Computed values

| formula | symmetry | system | theory | remark | result |
|---|---|---|---|---|---|
| PdAu | R-3m | -1.5% biaxial strain in the (11-20) plane | PET-OMAD-S (machine-learned potential) | - | energy relative to the unstrained cell 4.731 meV/atom; mean in-plane stress, positive in tension -3.211 GPa |
| tetragonal LaAu6Si2 | P4/mmm, #123 | (001) biaxial strain, ε = +1.6% | r²SCAN | doubtful | energy relative to the unstrained cell 1.304 meV/atom |
| In3AlAs2Sb2 | P-4m2 | +2.4% uniaxial strain along [100] | r²SCAN | - | energy relative to the unstrained cell 3.828 meV/atom; uniaxial stress, positive in tension 1.696 GPa |
| monoclinic In2B2PAs3 | Cm, #8 | (010) biaxial strain, ε = -0.75% | r²SCAN | - | energy relative to the unstrained cell 1.395 meV/atom; mean in-plane stress, positive in tension -1.456 GPa |
| monoclinic PdAuCu3 | C2/c, #15 | shear strain of +1.5% between the [010] and [100] directions | PET-MAD-S 1.6 (machine-learned potential) | - | energy relative to the unstrained cell 0.526 meV/atom; shear stress 0.870 GPa |
| orthorhombic Ti3Co5 | Cmmm, #65 | uniaxially strained by +1% along [001] | MEAM (force field) | - | energy relative to the unstrained cell 0.282 meV/atom; uniaxial stress, positive in tension 0.768 GPa |
| monoclinic Au6CuAl2 | C2/m, #12 | (001) biaxial strain, ε = +3.6% | MACE-MPA-0 (machine-learned potential) | - | energy relative to the unstrained cell 11.85 meV/atom; mean in-plane stress, positive in tension 3.090 GPa |
| Rh2O3(II)-type indium sesquioxide | - | shear strain of +1.2% between the [001] and [010] directions | PET-OMAD-S (machine-learned potential) | - | energy relative to the unstrained cell 0.315 meV/atom; shear stress 0.693 GPa |
| trigonal SnPt2S4Se2 | P3m1, #156 | (0001) biaxial strain, ε = +1.5% | PET-MAD-S 1.6+D3(BJ) (machine-learned potential) | - | energy relative to the unstrained cell 5.075 meV/atom; mean in-plane stress, positive in tension 2.638 GPa |
| monoclinic CrRh2Te4 | C2/m, #12 | (100) in-plane biaxial strain of -3%, no out-of-plane cell relaxation | SevenNet-0 (machine-learned potential) | - | energy relative to the unstrained cell 12.61 meV/atom; mean in-plane stress, positive in tension -2.763 GPa |
| CaGa4O7 | C2/c | +4.5% shear strain between [100] and [010] | r²SCAN | - | energy relative to the unstrained cell 1.906 meV/atom; shear stress 0.948 GPa |
| Sn4Se3Te | Cmmm | +1.2% biaxial strain in the (010) plane | mBEEF | - | energy relative to the unstrained cell 2.887 meV/atom; mean in-plane stress, positive in tension 1.500 GPa |
| Ti3Co3RuAl | C2221 | +2.25% shear strain between [100] and [010] | CHGNet 0.3.0 (machine-learned potential) | - | energy relative to the unstrained cell 0.612 meV/atom; shear stress 0.710 GPa |
| tetragonal CaCoRuGe2 | I-4m2, #119 | +2.4% strain along the [001] axis, no transverse cell relaxation | MACE-MPA-0 (machine-learned potential) | - | energy relative to the unstrained cell 4.025 meV/atom; uniaxial stress, positive in tension 2.986 GPa |
| beta-mercuric sulfide | - | (001) biaxial strain, ε = +1.5% | Stillinger-Weber (force field) | - | energy relative to the unstrained cell 2.766 meV/atom; mean in-plane stress, positive in tension 1.164 GPa |
| tetragonal Sc4In3N7 | I4/mmm, #139 | (001) biaxial strain, ε = -1% | PET-MAD-S 1.6 (machine-learned potential) | - | energy relative to the unstrained cell 2.696 meV/atom; mean in-plane stress, positive in tension -3.735 GPa |
| hexagonal GST-147 | - | shear strain of +3% between the [0001] and [1-100] directions | rev-vdW-DF2 | - | energy relative to the unstrained cell 3.186 meV/atom; shear stress 1.098 GPa |
| cubic Mn6FeInO2 | Fm-3m, #225 | (001) biaxial strain, ε = -2.4% | SevenNet-0 (machine-learned potential) | - | energy relative to the unstrained cell 13.93 meV/atom; mean in-plane stress, positive in tension -5.755 GPa |
| orthorhombic In2Ga3AlAs6 | C222, #21 | (001) biaxial strain, ε = +1.5% | r²SCAN | - | energy relative to the unstrained cell 3.415 meV/atom; mean in-plane stress, positive in tension 1.493 GPa |
| tetragonal ordered Ta0.1Nb0.9 | P4/mmm, #123 | (001) biaxial strain, ε = -1% | MACE-MPA-0 (machine-learned potential) | - | energy relative to the unstrained cell 2.782 meV/atom; mean in-plane stress, positive in tension -2.475 GPa |
| rhombohedral TiZrCN | R3m, #160 | uniaxially strained by -2.4% along [1-100] | PET-OMAD-S (machine-learned potential) | - | energy relative to the unstrained cell 7.500 meV/atom; uniaxial stress, positive in tension -9.227 GPa |
| LiMgFeO3 | Imm2 | +1.5% uniaxial strain along [001], other dimensions held | rigid-ion Morse (force field) | - | energy relative to the unstrained cell 1.684 meV/atom; uniaxial stress, positive in tension 4.042 GPa |
| A15 Ti3Ir | - | uniaxially strained by +2.25% along [110] | MACE-MPA-0 (machine-learned potential) | - | energy relative to the unstrained cell 2.268 meV/atom; uniaxial stress, positive in tension 2.139 GPa |
| beta-berlinite (aluminum orthophosphate) | - | (0001) biaxial strain, ε = +1% | GGA-PBEsol | - | energy relative to the unstrained cell 0.859 meV/atom; mean in-plane stress, positive in tension 1.111 GPa |
| Sn3Ge2Si7 | P3m1 | +1% biaxial strain in the (11-20) plane | r²SCAN | - | energy relative to the unstrained cell 2.476 meV/atom; mean in-plane stress, positive in tension 1.633 GPa |
| metallic rhodium | - | (110) biaxial strain, ε = +2% | SevenNet-0 (machine-learned potential) | - | energy relative to the unstrained cell 11.39 meV/atom; mean in-plane stress, positive in tension 6.332 GPa |
| ScHSSe | Cmc21 | +3% biaxial strain in the (010) plane | r2SCAN+rVV10 | - | energy relative to the unstrained cell 12.54 meV/atom; mean in-plane stress, positive in tension 3.010 GPa |
| monoclinic MnNi2 | P21/m, #11 | uniaxially strained by +3% along [100] | MEAM (force field) | - | energy relative to the unstrained cell 5.626 meV/atom; uniaxial stress, positive in tension 4.990 GPa |
| tetragonal RhCo3Al4 | P4/mmm, #123 | uniaxially strained by +2.25% along [001] | GGA-PBEsol | - | energy relative to the unstrained cell 4.097 meV/atom; uniaxial stress, positive in tension 4.494 GPa |
| tetragonal SrCuMnGe2 | I-4m2, #119 | uniaxially strained by +1% along [001] | MACE-MPA-0 (machine-learned potential) | - | energy relative to the unstrained cell 0.364 meV/atom; uniaxial stress, positive in tension 0.595 GPa |
| V3Ta5 | P4/mmm | +2% biaxial strain in the (001) plane | GGA-PBEsol | doubtful | energy relative to the unstrained cell 10.60 meV/atom |
| orthorhombic ZrSPo | Pnma, #62 | +3% strain along the [100] axis, no transverse cell relaxation | rVV10 | - | energy relative to the unstrained cell 5.892 meV/atom; uniaxial stress, positive in tension 2.143 GPa |